Task: estimate the TASK result for SrMgZn2F8 (space group Cmmm, orthorhombic) (remark: doubtful).
Answer: mh* (harmonic average over directions) 4.874 mₑ

Task: estimate the r²SCAN+D3(BJ) result for GeSe2O8 (space group C2/m) (remark: doubtful).
Answer: mh* (harmonic average over directions) 3.550 mₑ

Task: estimate the DFT (r2SCAN) result for K2SnH6 (space group Fm-3m).
Answer: mh* (harmonic average over directions) 0.885 mₑ

Q: What does GLLB-SC give for Mg2TeSe (space group P4/mmm) (1 + 1 superlattice) (remark: doubtful)?
A: The mh* (harmonic average over directions) is 0.387 mₑ.

Task: estimate the DFT (PBEsol) result for In2Ga2AlP5 (space group I-4m2, tetragonal).
Answer: mh* (harmonic average over directions) 0.210 mₑ, Voigt–Reuss–Hill shear modulus 41.33 GPa, E_Hill 105.2 GPa, C11 140.8 GPa and C12 32.30 GPa

Task: estimate the rev-vdW-DF2 result for Lu3AgO6 (space group P-1) (remark: doubtful).
Answer: mh* (harmonic average over directions) 1.382 mₑ

Task: estimate the TASK result for PbHg2ZnTe2S2 (space group Pmm2, orthorhombic).
Answer: mh* (harmonic average over directions) 0.654 mₑ

Task: estimate the optB88-vdW result for Cs4SiGeS6 (space group Cm, monoclinic) (remark: doubtful).
Answer: mh* (harmonic average over directions) 1.901 mₑ

Task: estimate the r²SCAN+rVV10 result for CeOHI (space group R-3m, rhombohedral).
Answer: mh* (harmonic average over directions) 1.404 mₑ

Q: What does DFT-LDA give for Al3B2As5 (space group Imm2, orthorhombic)?
A: The mh* (harmonic average over directions) is 0.234 mₑ.

Task: estimate the optB88-vdW+U result for Li2Al2SeS3 (space group C2, monoclinic) (remark: doubtful).
Answer: mh* (harmonic average over directions) 0.749 mₑ

Q: What does DFT (PBEsol) give for CaMg2Al6C6 (space group P-31m)?
A: The mh* (harmonic average over directions) is 0.651 mₑ, the Voigt–Reuss–Hill shear modulus is 100.9 GPa, the E_Hill is 242.1 GPa, the highest Γ-point phonon frequency of the simulation cell is 723.3 cm⁻¹, the enthalpy of mixing ΔH_mix from the P-3m1 end members MgAl2C2 and CaAl2C2 is 15.76 meV per atom and the polycrystalline Poisson's ratio ν (Hill average) is 0.200.

Q: What does PBEsol+D3 give for Ba3SrBi2O (space group Immm, orthorhombic)?
A: The mh* (harmonic average over directions) is 0.150 mₑ, the Voigt–Reuss–Hill shear modulus is 21.59 GPa, the E_Hill is 54.87 GPa, the highest Γ-point phonon frequency of the simulation cell is 266.4 cm⁻¹, the polycrystalline Poisson's ratio ν (Hill average) is 0.271 and the longitudinal wave velocity of the polycrystalline aggregate is 3.245 km s⁻¹.

Q: What does r²SCAN+D4 give for Hg4As5P3 (space group P1) (remark: doubtful)?
A: The mh* (harmonic average over directions) is 0.494 mₑ.

Q: What does DFT (PBEsol) give for Sr2MnZnO2S2 (space group Cm, monoclinic)?
A: The mh* (harmonic average over directions) is 5.349 mₑ, the Voigt–Reuss–Hill shear modulus is 30.67 GPa, the E_Hill is 79.93 GPa, the maximum spin magnetic moment on a single atom is 3.559 μB, the polycrystalline Poisson's ratio ν (Hill average) is 0.303 and the longitudinal wave velocity of the polycrystalline aggregate is 4.999 km s⁻¹.

Task: estimate the DFT (r2SCAN) result for In6P5As (space group Pmm2, orthorhombic).
Answer: mh* (harmonic average over directions) 0.158 mₑ

Q: What does PBEsol+D3(BJ) give for MgCdZn2TeS3 (space group Cm, monoclinic)?
A: The mh* (harmonic average over directions) is 0.303 mₑ.

Q: What does WC give for NaLiCuPS4 (space group I-4) (remark: doubtful: it relaxed to a cell whose proportions differ from the given one's by over 8%)?
A: The mh* (harmonic average over directions) is 1.375 mₑ and the highest Γ-point phonon frequency of the simulation cell is 519.0 cm⁻¹.

Task: estimate the DFT-LDA result for MgGa2Se4 (space group I-4).
Answer: mh* (harmonic average over directions) 0.334 mₑ

Q: What does r²SCAN+rVV10+SOC give for Mg2HgZnSeTe3 (space group Cm)?
A: The mh* (harmonic average over directions) is 0.207 mₑ.

Q: What does DFT (r2SCAN) give for RbAgSe (space group P4/nmm, tetragonal) (remark: doubtful)?
A: The mh* (harmonic average over directions) is 0.819 mₑ.

Q: What does rVV10 give for Zr2TiS3H3Br3 (space group Cm, monoclinic)?
A: The mh* (harmonic average over directions) is 1.230 mₑ, the Voigt–Reuss–Hill shear modulus is 24.71 GPa, the E_Hill is 63.01 GPa, the highest Γ-point phonon frequency of the simulation cell is 1268 cm⁻¹, the enthalpy of mixing ΔH_mix from the R3m end members ZrSHBr and TiSHBr is 11.24 meV per atom and the polycrystalline Poisson's ratio ν (Hill average) is 0.275.

Q: What does MS-PBEl give for Ag2CdSiSe2S2 (space group Pc, monoclinic)?
A: The mh* (harmonic average over directions) is 0.910 mₑ.

Task: estimate the GAM result for Cd4ZnHgSe6 (space group P1, triclinic) (remark: doubtful: the gap is so narrow that the bands may be inverted).
Answer: mh* (harmonic average over directions) 0.101 mₑ